DFT results

[r²SCAN molecular dynamics] AlN(0001) with 0.75 ML F (three per four top-layer Al atoms), recoil ejection of Al from the surface, kick along the outward normal to Al, 3 Al-N and 2 Al-F bonds to the surface, 1.69 Å below the highest atom, 1.00 nm² cell at 0 K, one trajectory at 18.23 eV recoil: restoring force on Al at 4.78 fs = 5.54 eV/Å, restoring force on Al at 9.96 fs = 7.14 eV/Å, restoring force on Al at 14.83 fs = 2.89 eV/Å, restoring force on Al at 21.13 fs = 3.13 eV/Å, restoring force on Al at 26.78 fs = 2.10 eV/Å, restoring force on Al at 34.02 fs = 1.96 eV/Å